PdAuSn8 intermetallic (space group C222), -1.6% uniaxial strain parallel to [010] by PBE -> DOS within ~0.2 eV of E_F 0.361 states/eV per atom
SiSn (space group Fm-3m) by r2SCAN (remark: without LO-TO splitting) -> highest phonon wavenumber at q = 0 (without LO–TO splitting) 186 cm-1
CoNiCu2 intermetallic (space group P3m1), -3% (0001) biaxial strain by PET-OMat-S (machine-learned potential) -> V/N 10.8 Å^3/atom
CdZnW2O8 (space group P2), +3% uniaxial strain along [010], other dimensions held by CHGNet 0.3.0 (machine-learned potential) -> strain-induced change in total energy 3.632 meV/atom, uniaxial stress σ (positive in tension) 2.841 GPa
Sn2SSe (space group Pmn21) by rev-vdW-DF2 -> unit-cell edge length a 4.112 Å, b lattice parameter 11.51 Å, lattice constant c 4.402 Å, density 5.554 g/cm3, average nearest-neighbour interatomic distance 2.713 Å
ordered GaP0.5As0.5 (space group P3m1), +1.6% (0001) biaxial strain by GFN1-xTB (tight binding) (remark: without LO-TO splitting) -> highest phonon wavenumber at q = 0 (without LO–TO splitting) 297 cm-1
NbSSe, freestanding sheet, strained +0.75% along both in-plane axes by PBE (remark: doubtful) -> E_vac − E_F 5.66 eV
Ga7CCl12 (space group R-3), at 8 GPa by PBE -> DOS within ~0.4 eV of E_F 0.163 states/eV per atom
NbTiAl10 intermetallic (space group P312) by PBEsol -> unit-cell edge length a 4.976 Å, lattice constant c 8.975 Å, density 3.542 g/cm3, average nearest-neighbour interatomic distance 2.787 Å
Ta3SiGe4 (space group P-43m) by WC -> E_form 0.89 eV/atom
CaZrO2I2 (space group P4mm), external pressure of 2 GPa by r2SCAN -> calculated minimum vertical band gap 2.787 eV
ordered Cd2Sn0.5Si0.5O4 (space group F-43m) by HSE06@PBE -> calculated VBM–CBM gap 2.12 eV
Ba2AlTaO6 (barium aluminum tantalate) (space group Fm-3m) by PBEsol (remark: without LO-TO splitting) -> highest phonon wavenumber at q = 0 (without LO–TO splitting) 776 cm-1
GeSi2O6 (space group C2) by HSE06@PBE -> calculated minimum vertical band gap 6.682 eV
scandium indium aluminum nitride (ScInAlN3) (space group P3m1) by PBE -> V/N 11.0 Å^3/atom
ordered CoGe0.25Si0.75 (space group R3), external pressure of 4.5 GPa by PET-OMAD-S (machine-learned potential) -> V/N 10.7 Å^3/atom